First-principles data

Within DFT-PBEsol, K5AuBr4 (space group C2/m) is found to have a formation energy from the elements of -1.48 eV per atom. TiSi₃C₄ (space group P-4m2) (under an applied pressure of 8 GPa) was studied in DFT-r2SCAN, where its volume change equals -3.520 %. Within MS1, Ti₂InSi (space group P4/mmm) (remark: doubtful) is found to have a mean magnitude of the group velocity on the Fermi surface of 3.756 10⁵ m/s. Within DFT-PBEsol, Fe₃Pd₂ (space group I4/mmm) is found to have a mass density of 9.903 g/cm^3, a mean NN distance of 2.488 Å and a mean interatomic distance between iron and its 8 nearest neighbouring atoms of 2.479 Å. CdZn4S3Se2 (space group R3m) was studied in DFT-PBEsol (remark: without LO-TO splitting), where its top zone-centre optical mode equals 329 cm-1. Within DFT-r2SCAN, Ac₃O₄Br (space group P4/mmm) (remark: without LO-TO splitting) is found to have a top zone-centre optical mode of 499 cm-1. Within PBEsol on HSE06 bands+SOC, ZnGeS₂ (space group P3m1) is found to have a directionally averaged electron mobility at 300 K of 67.95 cm²/(V s), a basal-plane electron mobility at 300 K of 95.65 cm²/(V s), an electron mobility (∥ c, 300 K) of 12.54 cm²/(V s), a directionally averaged hole mobility at 300 K of 21.58 cm²/(V s), a hole mobility in the ab plane at 300 K of 18.27 cm²/(V s) and an out-of-plane (c-axis) hole mobility at 300 K of 28.20 cm²/(V s). ScPdCuSn (space group F-43m) was studied in PET-MAD-S 1.6 (machine-learned potential), where its minimum optical phonon frequency ω_min at the Γ point (imaginary modes negative) equals 92.86 cm-1. TiPd₂ (space group I4/mmm) (under uniaxial strain of +1% in the [100] direction) was studied in EAM (force field), where its mean atomic volume equals 16.3 A^3/atom. Within DFT-r2SCAN, NiCo₂Si₂ (space group P3m1) is found to have a ρ0λ along c of 17.93 10⁻¹⁶ Ω m². Within PET-OMat-S (machine-learned potential), SnGe2 (space group P-3m1) (+1% biaxial strain in the (0001) plane) is found to have a mean atomic volume of 28.5 A^3/atom. K2CaCl4 (space group C2/m) (+1% biaxial strain in the (010) plane) was studied in HSE06+BSE, where its Eb^exc of the direct-exciton ground state equals 1.073 eV, its lowest optically allowed excitonic transition energy equals 5.381 eV and its refractive index at 589 nm including excitonic effects equals 1.750. RbKO (space group F-43m) was studied in DFT-r2SCAN, where its effective mass of electrons equals 0.39 m_e. Within DFT-PBEsol, L12 CrPt3 (space group Pm-3m) (+2.25% biaxial strain in the (110) plane, other dimensions held) is found to have a total magnetic moment per atom of 0.66 Bohr magnetons per atom. In experiments on unstrained CrPt3 (Cu3Au type, Pm-3m), the saturation moment per atom is 0.545 μB (0 K, ordered state). In₂Al₂PSb₃ (space group R3m) was studied in DFT-r2SCAN (remark: doubtful: the gap is so narrow that the bands may be crossed or inverted), where its theoretical direct gap Eg,dir equals 0.059 eV. Within DFT-r2SCAN, CsAuMgTe₂ (space group Cmme) (+1.5% isotropic strain within the (010) plane) is found to have a mean atomic volume of 37.0 A^3/atom. Within DFT-HSE06, CsNaHgF₆ (space group P3m1) (remark: doubtful: the average over energy may be far from the value at the Fermi level itself, and can even change the other way) is found to have an electronic density of states near the Fermi level (within about 0.2 eV) of 0.800 states/eV per atom. Hf₂MoIn (space group P4/mmm) (under an applied pressure of 2 GPa) was studied in DFT-HSE06, where its minimum optical phonon frequency ω_min at the Γ point (imaginary modes negative) equals 88.69 cm-1. Within rev-vdW-DF2, CaAu₃SnGe (space group P-6m2) is found to have an electronic density of states near the Fermi level (within about 0.2 eV) of 0.479 states/eV per atom. Within DFT-r2SCAN, LaAu2Al (space group R-3m) is found to have an electronic density of states near the Fermi level (within about 0.2 eV) of 0.714 states/eV per atom and a mean magnitude of the group velocity on the Fermi surface of 4.918 10⁵ m/s. Within DFT-PBEsol, Fe₂Al (space group I4/mmm) is found to have an electronic density of states near the Fermi level (within about 0.4 eV) of 1.008 states/eV per atom, a spin polarisation of the electronic states near the Fermi level of 9.39 %, an ω_max(Γ) of the simulation cell of 345.6 cm-1 and a maximum site-projected spin moment of 1.863 μ_B. Within PET-MAD-S 1.6 (machine-learned potential), CdInGaTe₂S₂ (space group P1) is found to have a K0 of 34 GPa. Within MACE-MPA-0 (machine-learned potential), Cs₃RbTlBr₅ (space group P1) is found to have a mean atomic volume of 46.4 A^3/atom. Ga₂LuAlS₆ (space group R3) was studied in DFT (LDA), where its mean atomic volume equals 18.7 A^3/atom. Rh₈CoNi (space group P2/m) was studied in v2-sregTM, where its electronic density of states near the Fermi level (within about 0.4 eV) equals 1.301 states/eV per atom, its spin polarisation of the electronic states near the Fermi level equals -6.36 % and its maximum site-projected spin moment equals 1.882 μ_B. MgHf2Ir (space group Fm-3m) was studied in r²SCAN+SOC, where its formation energy from the elements equals -0.39 eV per atom. HfZrSe₂Te₂ (space group P-3m1) was studied in r²SCAN+rVV10, where its formation energy from the elements equals -1.28 eV per atom. Within optPBE-vdW, HgPbSe (space group P3m1) (remark: doubtful: it relaxed to a cell whose proportions differ from the given one's by over 8%) is found to have an effective mass of electrons of 0.24 m_e. Within DFT-PBEsol, Cd₅MgSe₃Te₃ (space group P3m1) is found to have a Hill shear modulus of 13.64 GPa, a Hill-averaged Young's modulus of 37.14 GPa, an elastic modulus C11 of 63.65 GPa, an elastic modulus C12 of 37.17 GPa and an elastic modulus C13 of 31.69 GPa. Ag2ZnGeTe4 (space group I-4) was studied in DFT (LDA) (remark: without LO-TO splitting), where its top zone-centre optical mode equals 213 cm-1. Within SCAN+rVV10, Pt₅Ag (space group Cmmm) (lattice fixed to that of Pt₅Cu) is found to have an electronic density of states near the Fermi level (within about 0.2 eV) of 0.901 states/eV per atom. scandium digermanide (ScGe₂) (space group Cmcm) (under uniaxial strain of +1.2% in the [001] direction) was studied in DFT-PBEsol, where its electronic density of states near the Fermi level (within about 0.2 eV) equals 0.378 states/eV per atom, its energy relative to the unstrained structure equals 1.262 meV/atom and its uniaxial stress σ (positive in tension) equals 1.900 GPa.